Calculated properties

compound, symmetry, functional, mh* (harmonic average over directions) [m₀], ΔH_mix relative to RbMgAs (P4/nmm) and RbMgBi (P4/nmm) [meV/atom]
Rb4Mg4BiAs3, I4mm, r²SCAN, 0.588, 16.85